First-principles data

r2SCAN+rVV10 predicts that TiO2:Sc,Li (rutile, 1 Sc_Ti + 1 Li_i in 16 f.u.) (lowest-energy arrangement identified, zero stress, space group P1, ideal rutile cell setting with a ≤ b) (remark: not checked against measurements; the rutile cell can't hold a distortion that may lower it; undoped rutile TiO2 comes out much too soft; includes local shifts around the defects) has an avg. Ti polar shift ∥ a of 0.007 angstrom, a mean Ti polar displacement ⟨u_b⟩ of 0.014 angstrom, an average polar shift of Ti in the c direction of 0.014 angstrom and a polarization P from ionic displacements and formal charges of 3.0 μC/cm². r2SCAN+rVV10 gives rutile-phase TiO2 containing 2 Al and 1 Mo in place of Ti atoms per 16 formula units (most stable of the configurations tested, unstressed, monoclinic Cm, axes as in ideal rutile with a ≤ b) (remark: not checked against measurements; functionals disagree on whether it's polar; undoped rutile TiO2 comes out much too soft; includes local shifts around the defects) an avg. Ti polar shift ∥ a of 0.005 angstrom, a mean Ti polar displacement ⟨u_b⟩ of 0.005 angstrom and an average polar shift of Ti in the c direction of 0.022 angstrom. PBEsol gives anatase-phase TiO2 doped with 3 Ti-site and 1 interstitial B per 16-formula-unit cell (most stable arrangement identified, P1 cell fully relaxed at 0 GPa, ideal anatase axis convention with a ≤ b) (remark: not checked against measurements; includes local shifts around the defects) an avg. Ti polar shift ∥ a of 0.015 angstrom, a mean Ti polar displacement ⟨u_b⟩ of 0.036 angstrom, an average polar shift of Ti in the c direction of 0.003 angstrom and a polarization P from ionic displacements and formal charges of 12.1 μC/cm². LDA gives perovskite (BaTiO3)_8 containing 1 Ba-site Na and 1 Ti-site Nb (single SQS, zero stress, space group R3m, pseudocubic axes a ≤ b ≤ c) (remark: not checked against measurements; includes local shifts around the defects) an avg. Ti polar shift ∥ a of 0.078 angstrom, a mean Ti polar displacement ⟨u_b⟩ of 0.078 angstrom and an average polar shift of Ti in the c direction of 0.078 angstrom. LDA gives perovskite BaTiO3 with 1 Mg for Ti and 1 O vacancy in 8 formula units (lowest arrangement found, stress-free, space group Cm, pseudocubic axes a ≤ b ≤ c) (remark: not checked against measurements; includes local shifts around the defects) an avg. Ti polar shift ∥ a of 0.029 angstrom, a mean Ti polar displacement ⟨u_b⟩ of 0.029 angstrom and an average polar shift of Ti in the c direction of 0.047 angstrom.